{"formula": "ordered Zr0.25Ti0.75N", "sg": "Pm-3m", "xc": "r²SCAN", "remark": "without LO-TO splitting", "highest zone-center phonon [cm⁻¹]": 636}
{"formula": "KMgP", "sg": "P4/nmm", "case": "n-type carriers", "xc": "HSE06 + spin-orbit coupling", "Seebeck coefficient at 600 K (doping 1e+18 per cm³) [μV/K]": -393, "Seebeck coefficient at 600 K (doping 1e+19 per cm³) [μV/K]": -205, "Seebeck coefficient at 600 K (doping 1e+20 per cm³) [μV/K]": -78}